Computed values

r2SCAN+rVV10 run on C8H16N2O6 (P2_1/c, no. 14) finished: energy above hull = 173 meV/atom, cohesive energy = 4.43 eV/atom, density = 1.57 g/cm³
r2SCAN shifted to the HSE06 gap run on 33R-carborundum finished: refractive index at long wavelengths = 2.50, electronic permittivity = 6.24, refractive index at 589 nm = 2.57, birefringence at long wavelengths = 0.035, birefringence at 589 nm = 0.043, Abbe number = 31 [observed: SiC (3C, F-43m): electronic permittivity = 6.38 (infrared transmission); SiC (hexagonal (synthetic moissanite), P63mc): size of the birefringence = 0.043 (single crystal, at 589 nm); SiC (moissanite): refractive index = 2.65 (single crystal, synthetic gemstone)]
r²SCAN run on YZn2In (Pmma) finished: interband ε2 (3 eV) = 15, interband ε2 (5 eV) = 7.0
r²SCAN run on Ag7Au3Ga (P3m1, no. 156) finished: shear modulus = 24.8 GPa, Young's modulus = 68.7 GPa, Poisson ratio = 0.39, density = 11.8 g/cm³, hydrostatic bulk modulus = 102 GPa, universal anisotropy index = 1.3